DFT results

At the r2SCAN level, monoclinic KCuPtS3 [C2/m] shows a volume of 21.2 Å3/atom.

According to the study of a defect (r²SCAN, against HSE06's band edges), an Al-on-Ti substitution (Al_{Ti}) in orthorhombic LaYTiO5 [Pnma] has a dopant formation energy ΔEf at EF = E_VBM + Eg/2 of 0.22 eV.

According to r2SCAN, rhombohedral HgZnO2 [R-3m] has a volumetric mass density of 9.20 g/cm3, a formation energy with respect to competing phases of 58 meV per atom and an atomisation energy per atom of 2.87 eV/atom.

At the r²SCAN, averaged at 300 K, over all directions level, hexagonal Y2AgAlO5 [P-6m2] shows a direction-averaged hole mass of 3.48 mₑ.

According to r²SCAN with the RPA's correction, tetragonal HfPd2Cu [I4/mmm] has a mean formation energy of a set of vacancies (RPA-corrected) of 2.01 eV.

According to r²SCAN+rVV10, orthorhombic Cs3SiB11H2 [Cmcm] has a volumetric mass density of 3.75 g/cm3, a formation energy with respect to competing phases of 23 meV per atom and an atomisation energy per atom of 4.95 eV/atom.

According to r²SCAN+rVV10, a (2-1-12)-oriented surface of trigonal SnV2I6 [P-31m] has a surface energy of 0.31 J m⁻².

At the HSE06 level, alpha-Sr3(PO4)2 [R-3m] shows a calculated lowest direct bandgap of 7.61 eV and a calculated electronic band gap Eg with SOC included of 7.43 eV.

According to r²SCAN+rVV10, tetragonal Cu3SbTe4 [I-42m] has a magnetic moment per atom of 0.00 μ_B/atom.

At the r2SCAN level, CaTeO4 [Pbcn] shows a r2SCAN electronic dielectric constant of 3.26.

At the r²SCAN+U level, rhombohedral MgNiMn3O8 [R-3m] shows a volumetric mass density of 4.47 g/cm3 and a formation energy with respect to competing phases of 43 meV per atom.

At the r²SCAN+rVV10 level, the (10-17) surface of Ba2PI [R-3m] shows a surface energy of 0.45 J m⁻².

At the r2SCAN level, a (100)-oriented surface of cubic RbBaScWO6 [F-43m] shows a valence band maximum below the vacuum level of 4.22 eV.

According to r2SCAN, a (001)-oriented surface of monoclinic Pb3Bi24HfTe12Se12S4 [Cm] has a r2SCAN E_ads(H2O, molecular) of -0.48 eV.

According to r²SCAN+rVV10, monoclinic NiPtP4 [P21/c] has a volumetric mass density of 7.20 g/cm3, a formation energy with respect to competing phases of 27 meV per atom and an atomisation energy per atom of 4.80 eV/atom.

At the r2SCAN level, orthorhombic Zr3Ga2Ge3Te [Pmmn] shows a volume of 19.4 Å3/atom.

At the r²SCAN+rVV10 level, AuAlF8 [P21] shows a modulus of rigidity (G) of 20 GPa and an elastic modulus of 51 GPa.

According to r²SCAN+U, monoclinic ZnMo2O4 [C2/c] has a bulk modulus of 149 GPa.

At the a learned potential, on slabs that it relaxed and DFT didn't level, orthorhombic V4Si9 [C222] shows an average surface energy of the equilibrium crystal shape from slabs relaxed with a machine-learned potential rather than DFT of 1.97 J m⁻², a Wulff area fraction of the main facet family from slabs relaxed with a machine-learning potential but not with DFT of 30 %, a flatness of the Wulff construction from slabs optimized with a machine-learned interatomic potential and not with DFT of 1.3, an elongation of the equilibrium crystal shape from slabs relaxed with a machine-learned potential rather than DFT of 1.02 and a sphericity of the equilibrium crystal shape from slabs relaxed with a machine-learning potential rather than DFT of 0.93.

According to r²SCAN+rVV10, orthorhombic HgSn15S16 [Cmc21] has an E_form of -0.48 eV/atom.

At the r2SCAN level, a (130)-oriented surface of orthorhombic YNi4Si [Cmmm] (spin-restricted) shows a surface energy of 2.09 J m⁻².

According to r²SCAN+rVV10, trigonal CsLi2Sb [P-3m1] has a modulus of rigidity (G) of 10 GPa and an elastic modulus of 25 GPa.

At the r²SCAN+rVV10 level, tetragonal AgMg2AlS4 [I-42m] shows a magnetic moment per atom of 0.00 μ_B/atom.

At the HSE06 level, orthorhombic SnTeO4F2 [Pbcn] shows a calculated lowest direct bandgap of 3.45 eV and a calculated electronic band gap Eg with SOC included of 3.45 eV.

At the an optimally tuned hybrid (PBE-based) level, MgSnN2 [P-4m2] shows a short-range HFX fraction αSR (tuned) of 19.9 % and a second central moment of the Wannier function used in the tuning procedure of 1.41 Å².

At the band alignment in G0W0 (on r²SCAN's bands) level, a (110)-oriented surface of monoclinic PbY2F8 [C2/m] (remark: edges about 1.0 eV deeper on a face of like energy) shows an ionisation energy of the most stable surface (G₀W₀) of 9.97 eV and a one-shot GW electron affinity at the most stable facet of 0.80 eV.

According to r2SCAN, the (3-2-12) surface of NiSc7S6 [R-3] has a r2SCAN E_ads(NH3, molecular) of -0.96 eV.

According to r²SCAN+rVV10, cubic Ba4BiSe3 [Pm-3m] has a modulus of rigidity (G) of 18 GPa and an elastic modulus of 47 GPa.

According to r²SCAN+rVV10, Mg5Bi2Te2 [I-42d] has a magnetic moment per atom of 0.00 μ_B/atom.

According to r2SCAN, tetragonal Ti4TaC5 [I4/m] has a meta-GGA (r2SCAN) adsorption energy for *H of -0.26 eV, an E_ads of NH2 (r2SCAN) of 0.30 eV and a r2SCAN adsorption energy of H relative to that of NH2 of -0.56 eV.

According to r2SCAN, Ge3SiO8 [C2/m] has a calculated bandgap of 3.22 eV.

At the r²SCAN+rVV10 level, a (120)-oriented surface of tetragonal GaB4As5 [I-4] shows a surface energy of 1.36 J m⁻².